According to DFT-r2SCAN, Ba2Sr3Ge4 (P21/c) has a calculated energy band gap of 0.00 eV.
At the DFT-HSE06 level, Br$_2$Cl$_2$Np (Cmmm, orthorhombic) shows a calculated energy band gap of 2.61 eV.